Calculated properties

r2SCAN meta-GGA gives an aluminum substitutional on niobium (Al_Nb) in NbC (Fm-3m) (rich limits from the elemental reference phases or the onset of spontaneous vacancy formation, neglecting secondary compound phases) (remark: not checked against measurements) a heat of solution of bulk aluminum at the Nb-rich limit of 0.52 eV and a heat of solution of bulk aluminum at the C-rich limit of 0.45 eV.